With PBEsol, we obtain for a thin film exposing the (001) face of Au3Pd4 (parent-cubic {110} orientation, thickness of about 10 Å, with replacement of the outermost palladium by platinum) a density of states within about 0.2 eV of the Fermi level of 1.258 states/eV per atom.
Calculations on the (11-20) surface of Co2AgAl (P3m1) (6.7 Å film) with PBEsol yield a density of states within about 0.2 eV of the Fermi level of 0.781 states/eV per atom, a spin polarisation near the Fermi level of -49.72 % and a largest spin moment on one atom of 1.887 μB.
With HSE06, we obtain for a sheet of WSnS2Se2 (Cm) (3 layers) a density of states within about 0.2 eV of the Fermi level of 0.248 states/eV per atom.
Calculations on the (100) facet of FeCoScGe2 (I-4m2, tetragonal) (3.9 Å thick film) with LDA yield a density of states within about 0.2 eV of the Fermi level of 0.900 states/eV per atom, a spin polarisation near the Fermi level of -28.79 % and a largest spin moment on one atom of 1.683 μB.
Calculations on the (100) facet of Ag2BaBSe4 (I-42m, tetragonal) (6.8 Å thick film) with r2SCAN yield a density of states within about 0.2 eV of the Fermi level of 0.416 states/eV per atom.
Calculations on the (100) surface of CaMgPt2Al (I-4m2) (10.2 Å film) with rev-vdW-DF2 (remark: doubtful) yield a density of states within about 0.2 eV of the Fermi level of 0.400 states/eV per atom.
With r2SCAN, we obtain for the (110) facet of InAg2Ca (Fm-3m, cubic) (7.3 Å thick film) (remark: doubtful) a density of states within about 0.2 eV of the Fermi level of 0.409 states/eV per atom.
Calculations on Ca3Zn2Si4 (C2/m) with HSE12s yield a density of states within about 0.2 eV of the Fermi level of 0.218 states/eV per atom.
With LDA, we obtain for the (001) facet of Zr2Y2N3 (C2/m, monoclinic) (11.1 Å thick film) a density of states within about 0.2 eV of the Fermi level of 0.704 states/eV per atom.
Calculations on Cu2V (P6/mmm, hexagonal) with PBEsol yield a density of states within about 0.2 eV of the Fermi level of 0.401 states/eV per atom, a mean Fermi velocity of 3.720 10⁵ m/s, a shear modulus (Hill average) of 89.83 GPa, a Young's modulus (Hill average) of 232.5 GPa, an elastic constant C11 of 352.5 GPa and an elastic constant C12 of 128.0 GPa.
Calculations on the (010) facet of In2Co (Fddd, orthorhombic) (4.7 Å thick film) with HSEsol yield a density of states within about 0.2 eV of the Fermi level of 0.331 states/eV per atom, a spin polarisation near the Fermi level of -7.58 % and a largest spin moment on one atom of 1.815 μB.
With PBEsol, we obtain for the (100) facet of Ir4YGe6 (I-42m, tetragonal) (9.9 Å thick film) a density of states within about 0.2 eV of the Fermi level of 0.415 states/eV per atom.
With optB86b-vdW, we obtain for GaZnAgSe3 (Cm, monoclinic) a density of states within about 0.2 eV of the Fermi level of 0.030 states/eV per atom.
Calculations on the (110) facet of CoSc2Mg (P4/mmm, tetragonal) (8.8 Å thick film) with WC yield a density of states within about 0.2 eV of the Fermi level of 0.840 states/eV per atom and a largest spin moment on one atom of 0.002 μB.
With HSE06, we obtain for the (10-11) surface of Au2AgZn4 (R-3m) (3.7 Å film) a density of states within about 0.2 eV of the Fermi level of 0.250 states/eV per atom.
Calculations on Sc3RhCo2 (P4/mmm) with N12 (remark: doubtful) yield a density of states within about 0.2 eV of the Fermi level of 0.549 states/eV per atom.
Calculations on the (10-10) surface of La2RuCo3 (P63/mmc) (8.9 Å film) with r2SCAN yield a density of states within about 0.2 eV of the Fermi level of 0.774 states/eV per atom, a spin polarisation near the Fermi level of -29.57 % and a largest spin moment on one atom of 1.947 μB.
Calculations on NiTi (P21/m) with MGGAC yield a density of states within about 0.2 eV of the Fermi level of 0.519 states/eV per atom and a mean Fermi velocity of 2.612 10⁵ m/s.
With PBEsol, we obtain for the (10-10) facet of IrRu2Sc3 (P-3m1, trigonal) (7.8 Å thick film) a density of states within about 0.2 eV of the Fermi level of 0.709 states/eV per atom.
Calculations on the (101) facet of Ag5ZrMg4 (P4/mmm, tetragonal) (12.4 Å thick film) with r2SCAN (remark: doubtful) yield a density of states within about 0.2 eV of the Fermi level of 0.444 states/eV per atom.
Calculations on In2Ti5Sb (I4/mmm, tetragonal) with PBEsol yield a density of states within about 0.2 eV of the Fermi level of 0.910 states/eV per atom, a shear modulus (Hill average) of 62.81 GPa, a Young's modulus (Hill average) of 160.2 GPa, an elastic constant C11 of 168.6 GPa, an elastic constant C12 of 105.9 GPa and an elastic constant C13 of 89.06 GPa.
With r2SCAN+SOC, we obtain for Sc3IrGa5 (P-62m) (remark: doubtful) a density of states within about 0.2 eV of the Fermi level of 0.311 states/eV per atom.
With PBEsol, we obtain for the (010) surface of Pd2AsTe (P21/c) (9.7 Å film) a density of states within about 0.2 eV of the Fermi level of 0.568 states/eV per atom.
Calculations on the (10-10) surface of Hf3Ti3GeSi2 (P-62m) (12.1 Å film) with PBEsol yield a density of states within about 0.2 eV of the Fermi level of 0.894 states/eV per atom.
With vdW-DF2, we obtain for HfSeTe (P-3m1, trigonal) a density of states within about 0.2 eV of the Fermi level of 0.130 states/eV per atom.
With LDA, we obtain for Ti2FeIr (Fm-3m) a density of states within about 0.2 eV of the Fermi level of 0.743 states/eV per atom, a mean Fermi velocity of 3.411 10⁵ m/s, a spin polarisation near the Fermi level of 54.60 % and a largest spin moment on one atom of 0.927 μB.
Calculations on the (100) facet of NiRh (I41/amd, tetragonal) (7.2 Å thick film) with LDA yield a density of states within about 0.2 eV of the Fermi level of 1.926 states/eV per atom.
With OFR2, we obtain for In2Cu3Pd4 (C2/m, monoclinic) a density of states within about 0.2 eV of the Fermi level of 0.368 states/eV per atom.
Calculations on the (001) facet of NiNbSi (Pnma, orthorhombic) (10.5 Å thick film) with PBEsol yield a density of states within about 0.2 eV of the Fermi level of 0.791 states/eV per atom.
Calculations on the (001) surface of NiNbO4 (C2/m) (12.2 Å film) with PBEsol yield a density of states within about 0.2 eV of the Fermi level of 0.173 states/eV per atom, a spin polarisation near the Fermi level of 11.58 % and a largest spin moment on one atom of 0.910 μB.
With r2SCAN, we obtain for the (0001) surface of Co3Ga4 (R-3m) (19.2 Å film) a density of states within about 0.2 eV of the Fermi level of 0.668 states/eV per atom.
Calculations on the (10-10) facet of AlIrLu (P-62m, hexagonal) (12.0 Å thick film) with vdW-DF-C09 yield a density of states within about 0.2 eV of the Fermi level of 0.709 states/eV per atom.